Computed values

compound  symmetry  functional  N(E$_{F}$) [per eV per atom]
CuAu4Zn4  I4/mmm  r2SCAN  0.27
monoclinic ordered CoAs$_{0.25}$P$_{0.75}$  Pm  r2SCAN  0.30
LaRhCuGa2  P4/nmm  r2SCAN  0.50
rhombohedral Ba$_{4}$IPt$_{2}$  R-3m  r2SCAN+rVV10  0.45
tetragonal BaPtSn$_{3}$  I4mm  r2SCAN  0.34
V5GaSi2  I4/mcm  r2SCAN  0.40
Zr3NbV8  R3m  r2SCAN  1.53
orthorhombic Ca$_{3}$Rh$_{2}$Zn$_{3}$  Cmcm  r2SCAN  0.45
tetragonal BiIn$_{2}$Mg$_{4}$  I-42d  r2SCAN  0.44
tetragonal MoTaZr$_{2}$  P4mm  r2SCAN  1.20
hexagonal AsNiZr  P6$_{3}$/mmc  r2SCAN  0.094
hexagonal B$_{2}$Ru$_{3}$Tm  P6/mmm  r2SCAN  0.59
hexagonal CuGa$_{3}$Zr$_{2}$  P6$_{3}$/mmc  r2SCAN  0.49
hexagonal NiTiZn  P-62m  r2SCAN  0.72
monoclinic Ge$_{2}$NiZr$_{2}$  C2/m  r2SCAN  0.58
orthorhombic Ru$_{3}$Y$_{2}$  Cmce  r2SCAN  0.59
hexagonal InNi$_{3}$  -  r2SCAN  0.65
orthorhombic CrMo$_{5}$V$_{2}$  Pbam  r2SCAN  0.44
monoclinic Ir$_{2}$Ni$_{6}$Si  C2/m  r2SCAN  0.87
hexagonal S$_{3}$ScZr  P-6c2  r2SCAN  0.22
Pd6GaSe2  I4mm  r2SCAN  0.44
orthorhombic NNpP  Cmcm  r2SCAN  0.53
rhombohedral BiSe$_{4}$Tl$_{3}$  R-3m  r2SCAN+rVV10  0.025
tetragonal Cu$_{4}$Rh$_{2}$Sr  I4/mmm  r2SCAN  0.50
tetragonal In$_{2}$Ir$_{5}$Sn$_{5}$  I4mm  r2SCAN  0.54
rhombohedral CaLa$_{3}$Se$_{8}$Y$_{3}$  R-3m  r2SCAN+rVV10  0.27
tetragonal RhSiY  P4/nmm  r2SCAN  0.42
CsCl-type lead(II) sulfide  -  r2SCAN  0.18
tetragonal Ru$_{2}$Ti$_{3}$Zn  P4/mmm  r2SCAN  0.19
tetragonal FePt$_{9}$Sc$_{2}$  P4/mmm  r2SCAN  0.62
tetragonal CaLa$_{2}$Sn  P4/mmm  r2SCAN  1.01
orthorhombic Ag$_{3}$Al$_{2}$Sr  Pnma  r2SCAN  0.43